crystal  symmetry  case  functional  remark  result
ZrTaRu2  Fm-3m  -  r2SCAN+rVV10  -  density 12.08 g/cm³; energy above competing phases 56 meV/atom; cohesive energy 7.44 eV/atom; states at Fermi level 0.74 per eV per atom
CoZnP2S6  P21, #4  (031)-oriented surface  r2SCAN+rVV10  -  surface energy 0.34 J/m²
CuCo2O4H  Pmn21, #31  -  r2SCAN+U  -  energy of formation -1.12 eV per atom
ThPt2O4  I41/a, #88  substitutional N impurity at the O site  a hydrogen-like model (on r2SCAN's band mass)  a hydrogen-like estimate  dopant acceptor level above the valence-band top 0.04 eV; defect's deepest level, from the nearer band edge 0.04 eV
In2TeSe  R3m  (01-15) surface  r2SCAN meta-GGA  may be polar  surface energy 0.39 J/m²
Sr4Ag3As3I2  R3m  (0001) surface  DFT (PBEsol)  -  surface energy 0.01 J/m²
W3Ti  Immm, #71  (011)-oriented surface  r2SCAN meta-GGA  -  surface energy 3.33 J/m²
Pd2Gd2O7  P21, #4  -  r2SCAN meta-GGA  -  shear modulus 63 GPa; Young's modulus 168 GPa